monoclinic HfO2 in P21/c, Y on Hf's site next to interstitial H, charge +1, spin 1/2, about C1 symmetry, nucleus: Hf with 7 O at 2.04 to 2.23 Å, 2.14 Å from the atom with the most spin / PBEsol on HSE06 geometries (remark: the isotropic part lacks core polarization) / ¹⁷⁷Hf isotropic hyperfine parameter a_iso: -12.6 MHz / axial part (A∥ − A_iso)/2 of the ¹⁷⁷Hf hyperfine tensor: -0.40 MHz
ordered Hf0.5Zr0.5O2 in Pc, No. 7, vacancy–Si defect pair (V_{O}–Si_{Hf}), polar orthorhombic phase, Hf and Zr in alternate (001) planes, charge +1, spin 1/2, on the O site with 2 Hf and 2 Zr at a mean 2.19 Å, about C1 symmetry, nucleus: Hf with 6 O at 2.02 to 2.28 Å, with the most spin / HSE06 (remark: hardly checked against measurements for such a metal; this charge is never the stable one; the isotropic part lacks core polarization) / ¹⁷⁷Hf isotropic hyperfine parameter a_iso: 131 MHz / axial part (A∥ − A_iso)/2 of the ¹⁷⁷Hf hyperfine tensor: 10.8 MHz